Calculated properties

Fe3Al (I4/mmm), (100) facet, film thickness 10.0 Å; HISS; largest local spin magnetic moment μ_spin 3.154 Bohr magnetons
TiMnSb (P4/nmm), (100) surface, 10.2 Å film; BLYP (remark: doubtful); electron work function 3.33 eV
NiPtF6 (R-3), neutral Vac_Ni defect, 32-atom supercell, elemental reference states; PBEsol (remark: doubtful); formation energy 4.25 eV
Ag2CdSiS2Se2 (C2), Ca_Ag defect, substituted fraction x = 1/8; PBEsol; ΔE_sub -2.12 eV